Simulation summary

With r²SCAN, we obtain for SrGaO(BO3) (Pbam, no. 55) a mean Bader charge (Sr) of 1.67 e, a mean Bader charge (Ga) of 1.94 e, a mean Bader charge (B) of 2.41 e and a mean Bader charge (O) of -1.51 e.
With r²SCAN, we obtain for Ca2PdPt3Ga4 (P-4m2, no. 115) a field gradient Vzz (Ca) of 1.47 ×10²¹ V/m², a field gradient's asymmetry (Ca) of 0.14, a quadrupole coupling size (Ca) of 1.45 MHz, a highest NQR line (Ca) of 0.311 MHz, a field gradient Vzz (Pd) of 6.31 ×10²¹ V/m² and a field gradient's asymmetry (Pd) of 0.00.